{"formula": "reaction Mo(CH2CHCH2)Cp(CO)2* → MoCp(CO)2* + CH2CHCH2* on Mo(321) precovered with 10.8 H per nm²", "case": "surface cell area 1.67 nm²", "xc": "RPBE//rev-vdW-DF2", "remark": "the top lies below the separated reactants or products", "E_TS relative to the gas-phase reactant [eV]": 0.44}
{"formula": "SiHCl3* dissociation to SiCl3* and H* on the Co/Si-terminated CoSi(100) surface with 13.7 preadsorbed Si atoms per nm²", "case": "surface cell area 1.17 nm²", "xc": "RPBE//rev-vdW-DF2", "E_TS relative to the gas-phase reactant [eV]": 1.26}
{"formula": "chlorine loss from adsorbed Ti(CH3)Cl3 (Ti(CH3)Cl3* → Ti(CH3)Cl2* + Cl*) on the Si-terminated C54-TiSi2(111) slab carrying 8.8 preadsorbed CH3/nm²", "case": "surface cell area 1.36 nm²", "xc": "RPBE//rev-vdW-DF2", "remark": "the barrier may be too high, as the path starts above the reactants' lowest state; the surface itself rearranges; the layer rearranges into a higher form than its reference, and a lower one may exist; may include a further rebuilding of the surface", "E_TS relative to the gas-phase reactant [eV]": 3.57}
{"formula": "SiH(CH3)3* to SiH(CH3)2* + CH3* conversion on an acac-precovered Ir(111) surface (3.1 acac per nm²)", "case": "1.61 nm² cell, acac: acetylacetonate", "xc": "RPBE//rev-vdW-DF2", "remark": "the layer has a lower arrangement that the search missed; the layer rearranges into a lower form than its reference; the search may have missed a lower arrangement of the layer; the barrier may be too low, as DFT didn't follow the whole path", "E_TS relative to the gas-phase reactant [eV]": 3.82}
{"formula": "reaction NbH3Cp2* → NbH2Cp2* + H* on Si-terminated NbSi2(10-12) precovered with 4.9 I per nm²", "case": "surface cell area 2.05 nm²", "xc": "r2SCAN+rVV10//rev-vdW-DF2", "remark": "the same calculation in rev-vdW-DF2 missed its lab check on clean surfaces' barriers; the surface itself rearranges; any barrier to entering the layer is left out", "E_TS relative to the gas-phase reactant [eV]": -0.40}
{"formula": "Al(CH3)2Cl* dissociation to Al(CH3)2* and Cl* on the Al/Ni-terminated NiAl(110) surface with 22.4 preadsorbed Ni atoms per nm²", "case": "surface cell area 0.94 nm²", "xc": "RPBE//rev-vdW-DF2", "remark": "the surface itself rearranges; the layer rearranges into a higher form than its reference, and a lower one may exist", "E_TS relative to the gas-phase reactant [eV]": -1.17, "TS energy shift, covered minus clean surface, gas-referenced [eV]": -1.22}
{"formula": "elementary step CH3OH* → CH3O* + H* on Cl-covered Ru(0001) with 5.9 preadsorbed Cl atoms per nm²", "case": "surface cell area 1.02 nm²", "xc": "RPBE//rev-vdW-DF2", "remark": "any barrier to entering the layer is left out", "E_TS relative to the gas-phase reactant [eV]": 0.91}
{"formula": "surface step SiH3N(CH3)2* → N(CH3)2* + SiH3* on Si-terminated tetragonal WSi2(112) with a preadsorbed W coverage of 18.5 nm⁻²", "case": "surface cell area 1.24 nm²", "xc": "RPBE//rev-vdW-DF2", "remark": "the barrier may be too high, as the path starts above the reactants' lowest state; the layer is metastable; further bonds break past the saddle", "E_TS relative to the gas-phase reactant [eV]": -1.69}
{"formula": "reaction RhCp(CO)2* → Rh(CO)2* + (Cp)* on Rh(100)", "xc": "RPBE//rev-vdW-DF2", "E_TS relative to the gas-phase reactant [eV]": -1.63}
{"formula": "reaction Pt(CH3)3(Cp)* → Pt(CH2)(CH3)2(Cp)* + H* on Si-terminated PtSi(011) (axes b < a < c) precovered with 2.5 H per nm²", "case": "surface cell area 1.58 nm²", "xc": "r2SCAN+rVV10//rev-vdW-DF2", "remark": "the same calculation in rev-vdW-DF2 missed its lab check on clean surfaces' barriers; any barrier to entering the layer is left out", "E_TS relative to the gas-phase reactant [eV]": -0.02}
{"formula": "reaction Cu(P(CH3)3)(acac)* → Cu(CH3C(O)CHC(CH2)O)(P(CH3)3)* + H* on Al-terminated θ-CuAl2(001) precovered with 5.5 CH3 per nm²", "case": "1.83 nm² cell, acac: acetylacetonate", "xc": "RPBE//rev-vdW-DF2", "remark": "the surface itself rearranges; the layer rearranges into a higher form than its reference, and a lower one may exist", "E_TS relative to the gas-phase reactant [eV]": 1.93, "TS energy shift, covered minus clean surface, gas-referenced [eV]": 1.92}
{"formula": "the reaction SiH3Cl* → SiH3* + Cl* on Si-terminated TaSi2(10-12) precovered with 3.9 N(CH3)2 per nm²", "case": "1.53 nm² cell", "xc": "r2SCAN+rVV10//rev-vdW-DF2", "remark": "the same calculation in rev-vdW-DF2 missed its lab check on clean surfaces' barriers; the layer rearranges into a higher form than its reference, and a lower one may exist", "E_TS relative to the gas-phase reactant [eV]": 0.64}
{"formula": "SiH2I2* ⟶ SiH2I* + I* on a 19.1 nm⁻² Ir-precovered, Si-terminated IrSi(011) surface (b < a < c)", "case": "surface cell area 1.57 nm²", "xc": "r2SCAN+rVV10//rev-vdW-DF2", "remark": "the same calculation in rev-vdW-DF2 missed its lab check on clean surfaces' barriers; the surface itself rearranges; the saddle is mainly another motion than the bond's breaking", "E_TS relative to the gas-phase reactant [eV]": -1.42}